Simulation summary

When the reaction Mo((CH3)3CNH)((CH3)3CN)N* → Mo((CH3)3CN)2N* + H* on Mo/N-terminated β-Mo2N(001) is calculated with harmonic transition-state theory on r²SCAN+rVV10//rev-vdW-DF2 (remark: the same calculation in rev-vdW-DF2 missed its lab check on barriers; the program warned about an electronic state; the barrier may be far too high, as the path may not begin at the reactant's lowest pose), the log10(k_f/s⁻¹) at 200 °C is 1.9, the log10(k_f/s⁻¹) at 300 °C is 4.0, the log10(k_f/s⁻¹) at 400 °C is 5.4 and the log10(k_rev/s⁻¹) at 300 °C, per site at unit coverages is 2.6.
We ran harmonic transition-state theory on r²SCAN+rVV10//rev-vdW-DF2 on the decomposition of adsorbed SiCl4 to adsorbed SiCl3 and adsorbed Cl on silicon-terminated tetragonal MoSi2(112) with 8.1 preadsorbed chlorine atoms per square nanometer (slab area 1.24 × 10⁻¹⁴ cm² per cell) (remark: the same calculation in rev-vdW-DF2 missed its lab check on clean surfaces' barriers; the surface itself rearranges; the layer has a lower arrangement that the search missed; the saddle has no imaginary mode on a rigid slab; the layer rearranges into a higher form than its reference, and a lower one may exist; may include a further rebuilding of the surface; the saddle is mainly another motion than the bond's breaking; may be too fast, as any rise to the separated fragments isn't counted) and found that its log10(k_f/s⁻¹) at 200 °C is -17.1, its log10(k_f/s⁻¹) at 300 °C is -12.0 and its log10(k_f/s⁻¹) at 400 °C is -8.4.
We ran harmonic transition-state theory on rev-vdW-DF2 on the reaction W(C6H6)* + O* → W(cyclo[CCHCHCHCHCH])* + OH* on W(110) (remark: this method missed its lab check on barriers; an adsorbate's ring lies on the surface, and has nearly left its metal; the barrier may be far too high, as the path may not begin at the reactant's lowest pose) and found that its log10 of the forward rate constant in s⁻¹ at 200 °C, per site at unit coverages is -7.4, its log10 of the forward rate constant in s⁻¹ at 300 °C, per site at unit coverages is -3.7, its log10 of the forward rate constant in s⁻¹ at 400 °C, per site at unit coverages is -1.1 and its log10(k_rev/s⁻¹) at 300 °C, per site at unit coverages is 2.7.
We ran harmonic transition-state theory on optB88-vdW//rev-vdW-DF2 on the reaction Cu(hfac)(cod)* → Cu(hfac)* + cod* on Al-terminated θ-CuAl2(001) precovered with 15.9 Al per nm² (1.83 nm² cell, cod: 1,5-cyclooctadiene, hfac: hexafluoroacetylacetonate) (remark: the same calculation in rev-vdW-DF2 missed its lab check on clean surfaces' barriers; the surface itself rearranges; the saddle has no imaginary mode on a rigid slab; may be too fast, as any rise to the separated fragments isn't counted) and found that its log10(k_f/s⁻¹) at 200 °C is 6.8, its log10(k_f/s⁻¹) at 300 °C is 7.9 and its log10(k_f/s⁻¹) at 400 °C is 8.7.
We ran harmonic transition-state theory on RPBE//rev-vdW-DF2 on the dissociation of adsorbed MoF6 into adsorbed MoF5 and F on Al-precovered Mo(110) (14.3 Al atoms per nm²) (slab area 1.12 × 10⁻¹⁴ cm² per cell) (remark: an adsorbed state may be short-lived; the saddle is mainly another motion than the bond's breaking; may be too fast, as any rise to the separated fragments isn't counted) and found that its log10(k_f/s⁻¹) at 200 °C is 9.1, its log10(k_f/s⁻¹) at 300 °C is 9.6 and its log10(k_f/s⁻¹) at 400 °C is 9.9.
We ran harmonic transition-state theory on RPBE//rev-vdW-DF2 on the reaction Rh(cod)(Cp)* → Rh(Cp)* + cod* on Rh(211) precovered with 7.9 O per nm² (1.78 nm² cell, cod: 1,5-cyclooctadiene) (remark: the surface itself rearranges; the layer rearranges into a higher form than its reference, and a lower one may exist; an adsorbate's ring lies on the surface, and has nearly left its metal; DFT didn't follow the whole path; may be too fast, as any rise to the separated fragments isn't counted; the reactant is unbound in this method, so this means little) and found that its log10(k_f/s⁻¹) at 200 °C is 13.0, its log10(k_f/s⁻¹) at 300 °C is 13.1 and its log10(k_f/s⁻¹) at 400 °C is 13.1.
When the HfSi(210) surface reaction SiCl2F2* → SiClF2* + Cl* (Si-terminated slab, cell edges b < c < a) is calculated with harmonic transition-state theory on rev-vdW-DF2 (remark: this method missed its lab check on barriers; DFT didn't follow the whole path), the log10(k_f/s⁻¹) at 200 °C is 8.6, the log10(k_f/s⁻¹) at 300 °C is 9.2, the log10(k_f/s⁻¹) at 400 °C is 9.6, the log10(k_rev/s⁻¹) at 300 °C, per site at unit coverages is -6.5 and the log₁₀ of the surface reaction probability per collision from the gas phase at 300 °C is -2.7.
When the reaction Ru(dmbd)(CO)3* + O* → Ru(dmbd)(CO)2* + CO2* on Ru(10-15) precovered with 5.9 O per nm² (1.69 nm² cell, dmbd: 2,3-dimethylbutadiene) is calculated with harmonic transition-state theory on rev-vdW-DF2 (remark: this method missed its lab check on clean surfaces' barriers; the layer rearranges into a higher form than its reference, and a lower one may exist; the search may have missed a lower arrangement of the layer; may be too fast, as any rise to the separated fragments isn't counted), the log10 of the forward rate constant in s⁻¹ at 200 °C, per site at unit coverages is 0.6, the log10 of the forward rate constant in s⁻¹ at 300 °C, per site at unit coverages is 2.7 and the log10 of the forward rate constant in s⁻¹ at 400 °C, per site at unit coverages is 4.3.
When the reaction Hf(HN(CH3)2)(N(CH3)2)2N* → Hf(N(CH3)2)2N* + HN(CH3)2* on Hf/N-terminated HfN(100) is calculated with harmonic transition-state theory on optB88-vdW//rev-vdW-DF2 (remark: the same calculation in rev-vdW-DF2 missed its lab check on barriers; no saddle, and the path may rise further), the log10(k_f/s⁻¹) at 200 °C is 3.8, the log10(k_f/s⁻¹) at 300 °C is 5.7, the log10(k_f/s⁻¹) at 400 °C is 7.0 and the log10(k_rev/s⁻¹) at 300 °C, per site at unit coverages is 6.3.
We ran harmonic transition-state theory on optB88-vdW//rev-vdW-DF2 on H abstraction from adsorbed BH2OC(CH3)(CHC(CH3)(O)), giving BHOC(CH3)(CHC(CH3)(O))* + H*, on Ni(111) (remark: the same calculation in rev-vdW-DF2 missed its lab check on barriers; a lower, chelated state may have been missed) and found that its log10(k_f/s⁻¹) at 200 °C is 13.0, its log10(k_f/s⁻¹) at 300 °C is 13.1 and its log10(k_f/s⁻¹) at 400 °C is 13.1.
When the reaction Ti(CH3)Cl3* → Ti(CH3)Cl2* + Cl* on Si-terminated C54-TiSi2(111) precovered with 17.6 H per nm² (1.36 nm² cell) is calculated with harmonic transition-state theory on optB88-vdW//rev-vdW-DF2 (remark: the same calculation in rev-vdW-DF2 missed its lab check on clean surfaces' barriers; the surface itself rearranges; the layer rearranges into a higher form than its reference, and a lower one may exist; it may split as it lands; the layer has a lower arrangement that the search missed; the barrier may be far too high, as the path may not begin at the reactant's lowest pose; the saddle has no imaginary mode on a rigid slab; the search may have missed a lower arrangement of the layer; may include a further rebuilding of the surface; may be too fast, as any rise to the separated fragments isn't counted), the log10(k_f/s⁻¹) at 200 °C is 5.1, the log10(k_f/s⁻¹) at 300 °C is 6.7 and the log10(k_f/s⁻¹) at 400 °C is 7.8.
We ran harmonic transition-state theory on optB88-vdW//rev-vdW-DF2 on CCHCHCHCHC* → 2 CHCHC* on Si-terminated Mo5Si3(110) (remark: the same calculation in rev-vdW-DF2 missed its lab check on barriers) and found that its log10(k_f/s⁻¹) at 200 °C is -3.1, its log10(k_f/s⁻¹) at 300 °C is -0.3, its log10(k_f/s⁻¹) at 400 °C is 1.7 and its log10(k_rev/s⁻¹) at 300 °C, per site at unit coverages is 5.3.
When Co(acac)3 + O → Co(CH3C(O)CHC(CH2)O)(acac)2 + OH (reactants and products adsorbed on Co(0001)) (acac: acetylacetonate) is calculated with harmonic transition-state theory on r²SCAN+rVV10//rev-vdW-DF2 (remark: the same calculation in rev-vdW-DF2 missed its lab check on barriers; its magnetic state may differ from rev-vdW-DF2's; the barrier may be far too high, as the path may not begin at the reactant's lowest pose; only an estimate, as no saddle converged), the log10 of the forward rate constant in s⁻¹ at 200 °C, per site at unit coverages is 5.1, the log10 of the forward rate constant in s⁻¹ at 300 °C, per site at unit coverages is 6.5, the log10 of the forward rate constant in s⁻¹ at 400 °C, per site at unit coverages is 7.4 and the log10(k_rev/s⁻¹) at 300 °C, per site at unit coverages is 3.3.
When adsorbed RuCl2(CO)3 splitting into adsorbed RuCl2(CO)2 and adsorbed CO on the Al-terminated (100) facet of RuAl, precovered with 3.7 C2H5 nm⁻² (slab area 1.07 × 10⁻¹⁴ cm² per cell) is calculated with harmonic transition-state theory on r²SCAN+rVV10//rev-vdW-DF2 (remark: the same calculation in rev-vdW-DF2 missed its lab check on clean surfaces' barriers; the layer rearranges into a higher form than its reference, and a lower one may exist; may be too fast, as any rise to the separated fragments isn't counted), the log10(k_f/s⁻¹) at 200 °C is 3.3, the log10(k_f/s⁻¹) at 300 °C is 4.8 and the log10(k_f/s⁻¹) at 400 °C is 5.8.
When the reaction CH3CH2I* → CH2CH2I* + H* on Ir(111) precovered with 1.9 hfac per nm² (1.61 nm² cell, hfac: hexafluoroacetylacetonate) is calculated with harmonic transition-state theory on optB88-vdW//rev-vdW-DF2 (remark: the same calculation in rev-vdW-DF2 missed its lab check on clean surfaces' barriers), the log10(k_f/s⁻¹) at 200 °C is 3.8, the log10(k_f/s⁻¹) at 300 °C is 5.2, the log10(k_f/s⁻¹) at 400 °C is 6.3 and the log10(k_rev/s⁻¹) at 300 °C, per site at unit coverages is 6.3.
We ran harmonic transition-state theory on r²SCAN+rVV10//rev-vdW-DF2 on CH3I(a) → CH3(a) + I(a) on CoSi2(110)-Co/Si (remark: the same calculation in rev-vdW-DF2 missed its lab check on barriers) and found that its log10(k_f/s⁻¹) at 200 °C is 4.1, its log10(k_f/s⁻¹) at 300 °C is 5.6, its log10(k_f/s⁻¹) at 400 °C is 6.6, its log10(k_rev/s⁻¹) at 300 °C, per site at unit coverages is -6.4 and its log₁₀ of the surface reaction probability per collision from the gas phase at 300 °C is -2.3.
We ran harmonic transition-state theory on rev-vdW-DF2 on the reaction Al(dmap)Cl2* → Al(dmap)Cl* + Cl* on Al-terminated Ni2Al3(10-11) (dmap: 1-dimethylamino-2-propoxide) (remark: this method missed its lab check on barriers) and found that its log10(k_f/s⁻¹) at 200 °C is 12.1, its log10(k_f/s⁻¹) at 300 °C is 12.2, its log10(k_f/s⁻¹) at 400 °C is 12.2, its log10(k_rev/s⁻¹) at 300 °C, per site at unit coverages is 8.4 and its log₁₀ of the surface reaction probability per collision from the gas phase at 300 °C is 0.0.
When the reaction C2* → 2 C* on Al-terminated D023-ZrAl3(110) is calculated with harmonic transition-state theory on RPBE//rev-vdW-DF2, the log10(k_f/s⁻¹) at 200 °C is -4.8, the log10(k_f/s⁻¹) at 300 °C is -1.7, the log10(k_f/s⁻¹) at 400 °C is 0.5 and the log10(k_rev/s⁻¹) at 300 °C, per site at unit coverages is 2.6.
When the reaction SiHCl3* → SiCl3* + H* on Ru/Si-terminated CsCl-type RuSi(110) precovered with 12.3 O per nm² (0.97 nm² cell) is calculated with harmonic transition-state theory on rev-vdW-DF2 (remark: this method missed its lab check on clean surfaces' barriers; the surface itself rearranges; the layer rearranges into a lower form than its reference; the layer has a lower arrangement that the search missed; the barrier may be too high, as the path starts above the reactants' lowest state; counts from the reactant's rearranged layer; the top may be too high, as its layer is in a higher form than the reactant's; the search may have missed a lower arrangement of the layer; may include a further rebuilding of the surface; may be too fast, as any rise to the separated fragments isn't counted), the log10(k_f/s⁻¹) at 200 °C is -4.8, the log10(k_f/s⁻¹) at 300 °C is -1.8 and the log10(k_f/s⁻¹) at 400 °C is 0.3.
When CH2CH(a) → CH2C(a) + H(a) on Ti5Si3(0001)-Si/Ti is calculated with harmonic transition-state theory on RPBE//rev-vdW-DF2 (remark: the program warned about an electronic state), the log10(k_f/s⁻¹) at 200 °C is 7.0, the log10(k_f/s⁻¹) at 300 °C is 8.1 and the log10(k_f/s⁻¹) at 400 °C is 8.9.
We ran harmonic transition-state theory on optB88-vdW//rev-vdW-DF2 on the reaction iPr-dad* → CH3CH(CH2)NCHCHNCH(CH3)CH3* + H* on Al-terminated NiAl(100) (iPr-dad: 1,4-diisopropyl-1,4-diazabutadiene) (remark: the same calculation in rev-vdW-DF2 missed its lab check on barriers) and found that its log10(k_f/s⁻¹) at 200 °C is -1.2, its log10(k_f/s⁻¹) at 300 °C is 1.2, its log10(k_f/s⁻¹) at 400 °C is 3.0, its log10(k_rev/s⁻¹) at 300 °C, per site at unit coverages is -4.4 and its log₁₀ of the surface reaction probability per collision from the gas phase at 300 °C is 0.0.
We ran harmonic transition-state theory on optB88-vdW//rev-vdW-DF2 on the reaction NH2* → NH* + H* on Al/Cu-terminated η2-CuAl(001) (axes b < c < a) (remark: the same calculation in rev-vdW-DF2 missed its lab check on barriers) and found that its log10(k_f/s⁻¹) at 200 °C is -0.8, its log10(k_f/s⁻¹) at 300 °C is 1.7, its log10(k_f/s⁻¹) at 400 °C is 3.4 and its log10(k_rev/s⁻¹) at 300 °C, per site at unit coverages is 4.9.
When the reaction Ti(N(CH3)2)3(Cp)* → Ti(cyclo[CCHCHCHCH])(N(CH3)2)3* + H* on N/Ti-terminated TiN(100) is calculated with harmonic transition-state theory on optB88-vdW//rev-vdW-DF2 (remark: the same calculation in rev-vdW-DF2 missed its lab check on barriers), the log10(k_f/s⁻¹) at 200 °C is 4.7, the log10(k_f/s⁻¹) at 300 °C is 6.3 and the log10(k_f/s⁻¹) at 400 °C is 7.5.
We ran harmonic transition-state theory on rev-vdW-DF2 on the reaction H2* → 2 H* on Ni/Si-terminated NiSi(111) precovered with 1.9 (EtCp) per nm² (slab area 1.54 × 10⁻¹⁴ cm² per cell) (remark: this method missed its lab check on clean surfaces' barriers) and found that its log10(k_f/s⁻¹) at 200 °C is 8.2, its log10(k_f/s⁻¹) at 300 °C is 8.6, its log10(k_f/s⁻¹) at 400 °C is 8.8 and its log10(k_rev/s⁻¹) at 300 °C, per site at unit coverages is 1.5.